According to r²SCAN+U+rVV10, Fe2Cs6O5 (Cm) has a net magnetization of 0.00 μB per atom.